Q: What does HSE06 give for a defect pair of magnesium on a lattice site and tin on a lattice site (MgC–SnC) in diamond (C) (charge +1, spin 1/2, about Cs symmetry, nucleus: C with 3 C at 1.49 to 1.61 Å, 1 Mg at 1.87 Å and 1 Sn at 2.31 Å, 3.11 Å from the atom with the most spin, mean of 2 alike)?
A: The ¹³C hyperfine A-tensor eigenvalue closest to zero is 23.5 MHz, the intermediate-magnitude principal value of the ¹³C hyperfine tensor is 23.8 MHz, the largest-magnitude principal value of the ¹³C hyperfine tensor is 75.8 MHz and the core contribution to A_iso(¹³C) is -20.2 MHz.

Task: estimate the HSE06 result for nickel at the silicon position (NiSi) in 3C-CSi [F-43m, #216] (3C polytype, charge -1, spin 3/2, about Td symmetry, nucleus: C with 3 Si at 1.85 Å and 1 Ni at 1.98 Å, 1.98 Å from the atom with the most spin, mean of 4 alike).
Answer: ¹³C hyperfine A-tensor eigenvalue closest to zero 10.9 MHz, intermediate-magnitude principal value of the ¹³C hyperfine tensor 10.9 MHz, largest-magnitude principal value of the ¹³C hyperfine tensor 28.4 MHz and core contribution to A_iso(¹³C) -7.16 MHz